Crystal & Space group & Case & Method & Remark & Result \\
\hline
tetragonal Hf₃ZrO₈ & P4̄m2 & - & PBE & - & calculated electronic band gap 4.36 eV \\
L12 PdAu₃ & - & under uniaxial strain of -3% in the [001] direction & PET-OMat-S (machine-learned potential) & - & lowest zone-center optical phonon frequency (negative if imaginary) 79.47 1/cm \\
WC-type niobium nitride & - & - & SevenNet-0 (machine-learned potential) & - & ΔE relative to the WZ phase -244.3 meV/atom \\
monoclinic Fe₂PtNi & P2/m & under uniaxial strain of +1.5% in the [010] direction & PBE & - & density of electronic states g(E) within roughly 0.2 eV on either side of the Fermi level 0.920 states/eV per atom; DOS spin polarization near EF -60.88 %; maximum spin magnetic moment on a single atom 2.851 Bohr magnetons; energy relative to the unstrained structure 1.767 meV/atom; stress along the uniaxial loading direction (positive for tension) 2.461 GPa \\
monoclinic GeSi₂N₄ & Pm & under uniaxial strain of -3% in the [001] direction & GFN1-xTB (tight binding) & doubtful & average electron effective mass 0.89 m0 \\
KLiBi2O6 & R32 & -3% uniaxial strain along [1-100] & LDA & - & mean atomic volume 13.2 Å^3/atom \\
rhombohedral InBSb₂ & R3m & - & PET-OMat-S (machine-learned potential) & - & lowest zone-center optical phonon frequency (negative if imaginary) 35.72 1/cm \\
trigonal In₂PAs & P3m1 & - & PBEsol+D3(BJ) & - & Debye temperature from elastic constants 261.4 K \\